compound  symmetry  case  functional  remark  result
Cd5S3Te2  Imm2, orthorhombic  (100) surface plane, thickness t = 6.5 Å  r²SCAN  -  γ_surf 0.37 J/m^2
NaMgSb  P4/nmm, tetragonal  (100) surface plane, thickness t = 11.5 Å  HSE06@PBE  -  computed minimum direct band gap 1.447 eV
Ti3Ir2CuGaAl2  Amm2, orthorhombic  neutral Ti-on-Ir antisite, 27-atom simulation cell  r2SCAN+SOC  -  DOS near E_F (about ±0.4 eV) 0.535 states/eV per atom
RbIrPoO6  P312, trigonal  (11-20) surface plane, thickness t = 5.5 Å  HSE06  doubtful: the cell may not be fully relaxed  computed bandgap 1.50 eV
SrZrGe2O7  C2  N substituting for O (site 3 of 4), 1 in 21  BLYP  -  net spin magnetic moment per cell 1 μ_B; maximum local spin moment 0.559 μ_B
ErSCl  Pmmn, orthorhombic  -  rVV10  -  magnetization M 1.00 μ_B/atom
Cu3AsS4  P-43m, cubic  substitutional Mg on the As site, site fraction 1/4  HSE06  doubtful: it includes the strain energy of another functional's geometry  ΔE_sub -1.13 eV
Pd12CuSn3  P4/mmm, tetragonal  neutral Cu-on-Sn antisite (site 2 of 2), 32-atom simulation cell  r²SCAN  -  mean radial displacement of the defect's first coordination shell (positive outward) -0.031 angstrom; greatest distance moved by any host atom 0.063 angstrom
barium tungsten oxide  C2/c, monoclinic  substitutional Ge on the W site, site fraction 1/4  r²SCAN  -  ΔE_sub 7.39 eV
HfTa2TiSe8  Cm, monoclinic  2D sheet, 1-layer  r2SCAN+D3(BJ)  -  work function Φ 5.06 eV
Ti3Ag4  I4/mmm, tetragonal  -  SevenNet-l3i5 (machine-learned potential)  -  volume 17.5 Å3/atom
MgB2F8  C2/m, monoclinic  -  SevenNet-l3i5+D3(BJ) (machine-learned potential)  -  volume 11.7 Å3/atom
Hf2ZrS2Se4  P-3m1, trigonal  substitutional Nb on the Zr site, site fraction 1/4  rVV10  doubtful  net spin magnetic moment per cell 0.999 μ_B; maximum local spin moment 0.513 μ_B
Nb2WSe2Te4  P3m1, trigonal  neutral vacant Nb site (site 1 of 2), 36-atom simulation cell  LDA  -  DOS near E_F (about ±0.4 eV) 0.510 states/eV per atom
TaW3S5Se3  P1, triclinic  neutral vacant Se site (site 1 of 3), 24-site supercell, all Δμ = 0 relative to the elemental phases  rev-vdW-DF2  doubtful: it includes the strain energy of another functional's geometry  E_form 3.14 eV
Cs4TlCl5  I4, tetragonal  (110) surface plane, thickness t = 7.6 Å  MACE-MPA-0 (machine-learned potential)  -  γ_surf 0.23 J/m^2
Ti5TaSb2  P-4m2, tetragonal  neutral Ti-on-Sb antisite, 32-atom simulation cell  r2SCAN+SOC  -  DOS near E_F (about ±0.4 eV) 1.260 states/eV per atom
In8As2PSb5  Cm, monoclinic  -  HSEsol  -  computed bandgap 0.00 eV
Ba3La3AsP2Se3  Cm, monoclinic  -  MACE-MPA-0 (machine-learned potential)  -  heat of formation -1.73 eV atom⁻¹
Ag3ZnIn3  P63/mmc, hexagonal  (0001) surface plane, thickness t = 11.1 Å  r2SCAN+D3(BJ)-ATM  -  DOS near E_F (about ±0.2 eV) 0.390 states/eV per atom
Pd3Au3Ag3InSn5  R3, rhombohedral  -  HSE06  -  computed bandgap 0.00 eV
Cu2AsSe2S  Cmc21, orthorhombic  -  HSE06  -  DOS near E_F (about ±0.4 eV) 0.401 states/eV per atom
IrCoCu2Al6  P3m1, trigonal  substitutional Au on the Ir site, site fraction 1/4  r²SCAN  -  DOS near E_F (about ±0.4 eV) 0.232 states/eV per atom
VAu3  Pmmn, orthorhombic  substitutional Ta on the vanadium site, site fraction 1/8  PBEsol  -  DOS near E_F (about ±0.4 eV) 0.815 states/eV per atom; spin polarisation of the electronic states near the Fermi level 10.13 %; net spin magnetic moment per cell 2.016 μ_B; maximum local spin moment 2.112 μ_B
W2SeTe3  -  substitutional Sb on the Te site (site 1 of 3) in a sheet, site fraction 1/18  HSE06  doubtful  work function Φ 4.74 eV
Hf3Te  P1, triclinic  substitutional Se on the Te site, site fraction 1/8  HSE06  -  ΔE_sub -0.69 eV
Ru4AuAl5  P4/mmm  -  rev-vdW-DF2  -  DOS near E_F (about ±0.2 eV) 0.530 states/eV per atom
InSnSb  P63mc, hexagonal  (11-20) surface plane, thickness t = 4.2 Å  HSE06  -  computed bandgap 0.00 eV
Sn3Ge2Si  I-4m2, tetragonal  (100) surface plane, 8.6 Å thick hydrogen-passivated film  r2SCAN+D3(BJ)  -  E_vac − E_VBM 4.61 eV
Sc5RhAu4  P4/mmm, tetragonal  neutral vacant Au site (14-fold site), 40-site supercell, all Δμ = 0 relative to the elemental phases  rMS-RPBEl  doubtful: it includes the strain energy of another functional's geometry  E_form 2.16 eV
silver antimony disulfide  P4mm, tetragonal  (100) surface plane, thickness t = 5.5 Å  rMS-RPBEl  doubtful  CBM depth below vacuum 4.03 eV
La8CoCu2  C2/m, monoclinic  -  HSE12  -  DOS near E_F (about ±0.4 eV) 0.788 states/eV per atom